{"formula": "(001)-oriented OTeZr surface", "sg": "#129", "xc": "DFT-r2SCAN", "surface energy [J/m²]": 0.05}
{"formula": "Y2Co5B4", "sg": "Fmmm", "case": "(010) surface", "xc": "DFT-r2SCAN", "work function [eV]": 3.17}
{"formula": "Ga2InSb3", "sg": "#9", "xc": "the study of doping limits (r²SCAN+rVV10, against HSE06's band edges)", "n-type doping limit below the conduction-band bottom [eV]": -0.34, "p-type doping limit above the valence-band top [eV]": -0.83}
{"formula": "Mg3InN", "sg": "Pm-3m", "xc": "r²SCAN+rVV10", "volume [Å³ per atom]": 16.4}
{"formula": "orthorhombic N2SnZn", "sg": "#33", "xc": "DD-r²SCANH with spin-orbit coupling", "excess of the least direct gap over the band gap by DD-r2SCANH [eV]": 0.00}
{"formula": "AlC2Ti3 MAX phase", "xc": "DFT-r2SCAN", "formation energy [eV per atom]": -0.88}
{"formula": "(110)-oriented Pt3Te2 surface", "sg": "#63", "xc": "DFT-r2SCAN", "remark": "perhaps lowered by a distortion", "surface energy [J/m²]": 0.19}
{"formula": "CrWO4", "sg": "C2/m", "xc": "r²SCAN, for its lowest face", "surface energy [J/m²]": 1.46, "ionisation energy of the face [eV]": 4.16}
{"formula": "monoclinic CdO6Sr2W", "case": "neutral V_O, O-rich", "xc": "DFT-r2SCAN", "formation energy [eV]": 5.00}
{"formula": "La3O7Sb", "sg": "#63", "xc": "DFT-HSE06", "calculated least direct gap [eV]": 5.05, "density [g/cm³]": 6.56, "energy above competing phases [meV/atom]": -60}
{"formula": "Ca4MoO32V8Zr3", "sg": "#121", "case": "no spin", "xc": "DFT-r2SCAN", "density [g/cm³]": 4.03, "cohesive energy [eV/atom]": 6.24}
{"formula": "FePd7", "sg": "#139", "case": "neutral V_Fe, Fe-rich", "xc": "DFT-r2SCAN", "formation energy [eV]": 1.96}
{"formula": "K2O11Ta4", "sg": "#167", "xc": "DFT-HSE06", "calculated band gap [eV]": 4.89}
{"formula": "(001)-oriented B3BeTa4 surface", "sg": "#25", "xc": "the study of adsorption in BEEF-vdW (on RPBE's structures)", "spread of the adsorption energy of O over BEEF-vdW's ensemble [eV]": 0.22}
{"formula": "HgSSc3", "sg": "#62", "xc": "r²SCAN+rVV10", "formation energy [eV per atom]": -1.12}
{"formula": "Al5HfMn2", "sg": "#139", "xc": "DFT-r2SCAN", "volume [Å³ per atom]": 15.2}
{"formula": "CaAl2Ge2", "sg": "P-3m1", "case": "(10-12) surface", "xc": "DFT-r2SCAN", "work function [eV]": 3.06}
{"formula": "AlGeRe", "sg": "#107", "xc": "r²SCANh", "magnetic moment [μB per atom]": 0.00}
{"formula": "Ge2KNi2", "sg": "#139", "xc": "DFT-r2SCAN", "density [g/cm³]": 4.95, "energy above competing phases [meV/atom]": 104, "cohesive energy [eV/atom]": 3.75, "states at Fermi level [per eV per atom]": 0.52}
{"formula": "Ge3Ni12V", "sg": "#229", "xc": "DFT-r2SCAN", "mean energy of a set of vacancies [eV]": 1.38}
{"formula": "(31-1)-oriented Ca2Pd2Sb surface", "sg": "#15", "xc": "DFT-r2SCAN", "surface energy [J/m²]": 0.85}
{"formula": "BaSe3", "sg": "P-421m", "xc": "r²SCAN+rVV10", "formation energy [eV per atom]": -1.26}
{"formula": "Lu5Pd4Si6", "sg": "#12", "xc": "DFT-r2SCAN", "magnetic moment [μB per atom]": 0.00}
{"formula": "Al2CaS4", "sg": "#74", "xc": "DFT-r2SCAN", "volume [Å³ per atom]": 20.4}
{"formula": "(310)-oriented ScSi2Zr2 surface", "sg": "#127", "xc": "DFT-r2SCAN", "work function [eV]": 3.67}
{"formula": "Ba8Sr8Ca7MgMo8O48", "sg": "F-43m", "xc": "DFT-r2SCAN", "volume [Å³ per atom]": 14.2}
{"formula": "HfMnSi", "sg": "#62", "xc": "DFT-r2SCAN", "volume [Å³ per atom]": 15.6}
{"formula": "O11V6", "sg": "#2", "xc": "DFT-HSE06", "formation energy [eV per atom]": -2.64, "lab value": "formation enthalpy = -2.4977 eV/atom (298 K)"}
{"formula": "Ag8In3", "sg": "P21/m", "xc": "DFT-r2SCAN", "bulk modulus [GPa]": 90}
{"formula": "wurtzite CdTe", "case": "B_i", "xc": "r²SCAN+rVV10", "volume that one added B atom takes up [Å³]": -3.4, "change of the cell's net moment with one B atom added [μB]": 1}
{"formula": "NiGaO3", "sg": "P-1", "xc": "r²SCAN+U", "shear modulus [GPa]": 97, "Young's modulus [GPa]": 252}
{"formula": "WMo", "sg": "Cmmm", "case": "(112) surface", "xc": "DFT-r2SCAN", "surface energy [J/m²]": 3.50}